crystal; system; theory; remark; result
As2Se3 (amorphous); one Ar atom, transition state at a single cell's bottleneck: centre to nearest atom of the empty glass 1.73 Å, shortest guest–glass separation Ar···As 3.21 Å; r2SCAN+rVV10; "a learned potential made the glass; the top is approximate, as no saddle converged"; "harmonic wavenumber of the guest with the glass held still (highest mode) 140 cm-1; harmonic wavenumber of the guest with the glass held still (2nd highest mode) 110 cm-1"
TiSi2O6 (amorphous); one NH3 molecule, static structure, most stable location in one simulation box, center-to-nearest-atom distance in undisturbed glass: 2.3 Å, shortest contact: H···O 1.78 Å; r2SCAN+rVV10; "a learned potential made the glass; bonds of the glass change; counted from a lower form of the glass"; "harmonic wavenumber of the guest with the glass held still (highest mode) 3520 cm-1; harmonic wavenumber of the guest with the glass held still (2nd highest mode) 3440 cm-1; harmonic wavenumber of the guest with the glass held still (3rd highest mode) 3330 cm-1; harmonic wavenumber of the guest with the glass held still (4th highest mode) 1640 cm-1; harmonic wavenumber of the guest with the glass held still (5th highest mode) 1610 cm-1; harmonic wavenumber of the guest with the glass held still (6th highest mode) 1300 cm-1"
a-SiOₓ (x = 1.5, Si44O66 model); one He atom, static structure, most stable location in one simulation box, center-to-nearest-atom distance in undisturbed glass: 2.85 Å, shortest contact: He···O 2.87 Å; r2SCAN+rVV10; the glass is a bond-switching model; "harmonic wavenumber of the guest with the glass held still (highest mode) 160 cm-1; harmonic wavenumber of the guest with the glass held still (2nd highest mode) 100 cm-1; harmonic wavenumber of the guest with the glass held still (3rd highest mode) 70 cm-1"